First-principles data

chi-Co₃W, (0001) plane strained biaxially by -1% by PET-OMat-S (machine-learned potential) -> lowest Γ-point phonon frequency excluding acoustic modes (imaginary reported as negative) 112.0 cm⁻¹
RuMoV₂ (No. 225) by PET-OMat-S (machine-learned potential) -> lowest Γ-point phonon frequency excluding acoustic modes (imaginary reported as negative) 195.0 cm⁻¹
InAg₂ (No. 63), (001) plane strained biaxially by -0.75% by HSE06 -> lowest Γ-point phonon frequency excluding acoustic modes (imaginary reported as negative) 57.00 cm⁻¹
LaInO3 (P63/mmc) by MACE-MPA-0 (machine-learned potential) -> lowest Γ-point phonon frequency excluding acoustic modes (imaginary reported as negative) 62.88 cm⁻¹